orthorhombic Au4P4PbSn (Amm2), biaxially strained by -0.75% in the (001) plane | MACE-MPA-0 (machine-learned potential) | E_strained − E_unstrained 1.072 meV atom⁻¹ | average in-plane normal stress (+ tensile, − compressive) -1.079 GPa